Task: estimate the HSE (33% exact exchange) result for AlN, doped with 10^16.7 cm⁻³ Mg, grown at 1400 °C with anion share 0.9 and 10^−2 bar of hydrogen, annealed at 800 °C (remark: hydrogen from H2 or its compound with the anion, whichever gives it the lower chemical potential).
Answer: acceptor energy level 0.908 eV

Q: What does VASP (PBEsol with hybrid band edges) give for a crystal of SnO₂ grown at anion share 1 and a temperature of 1000 °C, with indium doping of 10^18 per cm³?
A: The acceptor energy level is 0.237 eV.